DFT results

With rev-vdW-DF2, we obtain for hexagonal Mo1 Se1 Te1 (space group P-6m2, hexagonal) (-1% equibiaxial strain in (0001)) an E_strain of 2.749 meV/atom and an average of the two in-plane principal stresses (tension taken as positive) of -1.861 GPa.
With PBEsol, we obtain for wurtzite AlN (space group P63mc) (+1.5% uniaxial strain along [11-20]) an E_strain of 2.216 meV/atom and a tension-positive uniaxial stress of 4.576 GPa.
With PBEsol, we obtain for rhombohedral Cd1 O3 P1 (space group R3, rhombohedral) (uniaxial strain ε = +2.4% along [0001]) an E_strain of 0.964 meV/atom and a tension-positive uniaxial stress of 0.875 GPa.
Calculations on trigonal ordered W0.375Mo0.625N (space group P3m1, trigonal) (+2% equibiaxial strain in (0001)) with PBE yield an E_strain of 13.37 meV/atom and an average of the two in-plane principal stresses (tension taken as positive) of 10.85 GPa.